At the DFT (PBEsol) level, Hf4Sn2SiGeO16 [P-4m2, No. 115] (remark: doubtful: it includes the strain energy of another functional's geometry) shows an energy of mixing from Hf2SnSiO8 and Hf2SnGeO8 in the I-4m2 structure of 1.366 meV/atom.
According to DFT (PBE), PtPd5Si3(010) surface [Amm2, No. 38] (5.6 Å thin film) (remark: doubtful: the k-mesh, or the interpolation on it, may be too coarse) has a density of states within about 0.2 eV of the Fermi level of 0.295 states/eV per atom.
At the DFT-LDA level, MnFe(110) surface [P4/mmm, No. 123] (6.9 Å thin film) (remark: doubtful) shows a surface energy of 4.2 J/m².
According to DFT (PBEsol), a (100) thin film of ZrO2 (approx. thickness 7 Å, Se instead of the outermost O) has an ionization potential of 5.5 eV.
According to DFT (PBEsol), LiScO2(001) surface [P4_12_12, No. 92] (9.9 Å thin film) has an ionization potential of 5.1 eV.
At the rev-vdW-DF2 level, indium-site lead (PbIn) in a sheet of InGaSe3 (25% Pb doping) shows a density of states within about 0.4 eV of the Fermi level of 0.136 states/eV per atom.
At the DFT (PBE) level, Al2O3(11-20) surface [R-3, No. 148] (4.8 Å thin film) shows an ionization potential of 7.1 eV.
According to hybrid DFT (HSE06), YScInN3(010) surface [Imm2, No. 44] (7.1 Å thin film) has a calculated band gap of 2.3 eV.